{"formula": "an intermediate of the gas-phase addition MoO2Br2 + HCHO → Mo(HCOO)(OH)Br2", "case": "singlet, whose only reacting bonds are the old H-C and the new C-O", "xc": "ωB97M-V//ωB97X-D3(BJ)", "remark": "not checked against measurements", "enthalpy change from the free reactants at 298 K [kJ mol⁻¹]": 12.8}
{"formula": "first transition state in the aqueous cleavage of the Si-C bond of Si(OH)3-C(SiH3)3 (a cluster model of SiC or SiCO) by HF", "case": "3 further explicit waters, etchant at 1 mol/L, associative path; at this point: Si-F forms", "xc": "ωB97M-V/SMD//B3LYP-D4", "Si–C(leaving group) Wiberg bond index": 0.67, "IAO atomic charge at the Si centre [e]": 1.79, "IAO atomic charge on the departing C atom [e]": -1.44, "Wiberg index of the developing Si···F bond": 0.27}
{"formula": "non-crystalline Si₂N₂O", "case": "reaction Si-O + H2 → Si-H + H-O of one molecule with one Si-O bond, one representative site, d(Si–O) = 1.6 Å, ∠Si–O–Si = 145°, attacked Si bound to 3 O + 1 N, leaving O to 2 Si", "xc": "rev-vdW-DF2 on r2SCAN+rVV10 geometries", "remark": "the same calculation in r2SCAN+rVV10 missed its lab check on reaction energies; a learned potential made the glass; the attacked bond doesn't fully break", "reaction energy relative to the gas-phase molecule and the pristine glass (negative = exothermic) [eV]": 2.15}
{"formula": "4H-silicon carbide", "sg": "P6₃mc, #186", "case": "copper substitutional on silicon (CuSi), 4H polytype, charge 0, spin 3/2, on the hexagonal site of Si, about C3v symmetry, nucleus: C with 4 Si at 1.88 to 1.89 Å, 4.76 Å from the atom with the most spin, mean of 6 alike", "xc": "r2SCAN on HSE06 geometries", "atomic spin population (Voronoi partitioning) [electrons]": 0.043}
{"formula": "monoclinic hafnium oxide", "sg": "P2₁/c, #14", "case": "phosphorus substitutional on hafnium (PHf), charge state -1, off-center P, free-carrier scattering neglected, defect concentration 1×10²⁰ cm⁻³, directionally averaged", "xc": "PBEsol (partly with r2SCAN force constants) + T-matrix and Boltzmann transport", "remark": "the same calculation in r2SCAN missed its lab check on dopants that give free carriers; the defect's scattering is probably a little low; the host's anharmonic force constants fit less well than usual", "κ_L at 200 K [W/(m·K)]": 16.7, "κ_L at 400 K [W/(m·K)]": 8.44, "κ_L at 600 K [W/(m·K)]": 5.86}
{"formula": "a single Mo adatom at a close-packed step, with Sn in every second site of its edge, of Mo(110)", "xc": "transition-state theory on RPBE with r2SCAN+rVV10's prefactor", "remark": "the same calculation in r2SCAN+rVV10 missed its lab check on barriers; the adatom is metastable, as it's lower once it enters or rearranges the surface; the added element's arrangement is assumed", "interlayer mass-transport rate per path, hopping mechanism, downward, at 25 °C [s⁻¹]": 1e-20, "interlayer mass-transport rate per path, hopping mechanism, downward, at 100 °C [s⁻¹]": 3.8e-14, "interlayer mass-transport rate per path, hopping mechanism, downward, at 250 °C [s⁻¹]": 1.2e-06, "interlayer mass-transport rate per path, hopping mechanism, downward, at 400 °C [s⁻¹]": 0.017}
{"formula": "Ru(acac)3 adsorbed on Ru(0001)", "case": "acac: acetylacetonate", "xc": "rev-vdW-DF2", "remark": "an adsorbed state has a lower form, perhaps behind a barrier", "ΔE_ZPE upon adsorption [eV]": -0.1, "adsorbate net charge from Bader charge analysis [e]": -1.10, "work function change upon adsorption at one adsorbate per 1.59 nm² [eV]": -1.43, "largest harmonic frequency of the adsorbed species [cm^-1]": 3111}
{"formula": "[MoOF₂(OH)₂]- (solvent: water)", "case": "distorted trigonal bipyramidal, doublet", "xc": "B3LYP-D4/C-PCM with no outer waters", "Mo–F bond length [Å]": 1.962, "Mo–O bond length for the oxo ligand [Å]": 1.692, "d(Mo–OH) [Å]": 1.951}